Computed values

Compound	System	Method	Remark	BDE at 0 K [eV]
the gas-phase dissociation WCl5(NH2) → WCl4(NH2) + Cl	-	B2GP-PLYP-D3(BJ)//ωB97X-D3(BJ)	not checked against measurements	2.11
the gas-phase dissociation WO(NMe2) → W(NMe2) + O	-	B2GP-PLYP-D3(BJ)//ωB97X-D3(BJ)	not checked against measurements	7.46
reaction WH₂F₄(g) → WHF₄(g) + H(g)	-	PBE0-D3(BJ)//ωB97X-D3(BJ)	not checked against measurements	2.06
reaction NbO₂(g) → NbO(g) + O(g)	-	PBE0-D3(BJ)//ωB97X-D3(BJ)	not checked against measurements	6.27
gas-phase dissociation AlCpMe2 → AlMe2 + Cp	-	PBE0-D3(BJ)//ωB97X-D3(BJ)	not checked against measurements	3.31
reaction AlBr₃(g) → AlBr₂(g) + Br(g)	-	ωB97M-V//ωB97X-D3(BJ)	not checked against measurements	4.17
removal of one hydrogen atom from a free CH₂FCH=CH₂ molecule to leave CH₂FCHCH	parent molecule: 3-fluoropropene	B2GP-PLYP-D3(BJ)//ωB97X-D3(BJ)	not checked against measurements	4.69
the gas-phase dissociation SiHClBr2 → SiHClBr + Br	-	B2GP-PLYP-D3(BJ)//ωB97X-D3(BJ)	not checked against measurements	3.87